Simulation summary

* LiCuSc2Se4 (I-42m): DFT (PBEsol) (remark: without LO-TO splitting) highest phonon wavenumber at q = 0 (without LO–TO splitting) 324 cm⁻¹
* Cs3TeF (Pm-3m): r2SCAN meta-GGA lowest ω_opt(Γ) (< 0 if imaginary) 34.53 cm⁻¹